Calculated properties

crystal  measured  theory  remark  barrier height Φ_Bn [eV]  barrier height Φ_Bp [eV]
V/GaAs(001)  V on GaAs: Schottky barrier for electrons 0.8 eV (film, 1e+16 carriers per cm³, MOCVD-grown GaAs, metal deposited in UHV, I-V)  r2SCAN with HSE06 band edges  this method failed a lab check: a barrier's change between two contacts on one III–V crystal; this method failed a lab check: a barrier's change between two nitrides or other such compounds on Si or Ge  0.76  0.47
HfOs/InAs(001)  -  r2SCAN with HSE06 band edges  this method failed its lab check  -0.47  0.72